## beta-silicon nitride [P6_3/m], C_Si defect, net charge -2, off-centre C in the optimised geometry
DFT (r2SCAN) results
C displacement from the ideal lattice site: 0.90 Å